{"formula": "Sc3GaN2", "sg": "P63/mmc", "xc": "PBEsol with the coupling to phonons", "linear specific heat coefficient [mJ/(mol K²)]": 8.20}
{"formula": "Ga4Se3S2", "sg": "C2/m", "xc": "PBEsol with the coupling to phonons", "linear specific heat coefficient [mJ/(mol K²)]": 6.21}